DFT results

monoclinic Hf₂P₃I₃ (space group Pm, no. 6), under biaxial strain of -0.8% in the (001) plane / PBE+D3(BJ) / volume: 24.6 Å³/atom
rhombohedral bismuth arsenide (BiAs) (space group R3m, no. 160) / PET-OMat-S (machine-learned potential) (remark: without LO-TO splitting) / highest zone-center phonon frequency: 137 cm-1
Fe3Co2Ni (space group P4/mmm) / PW91 (remark: doubtful: the average over energy may be far from the value at the Fermi level itself, and can even change the other way) / density of states within about 0.2 eV of the Fermi level: 1.003 states/eV per atom / spin polarisation near the Fermi level: -73.45 %
orthorhombic ordered Hf₀.₅Zr₀.₅Ta₀.₅Nb₀.₅O₄ (space group Cmm2, no. 35), in the unit cell of HfTaNbTiO₈ / DFT-PBE / calculated band gap: 0.00 eV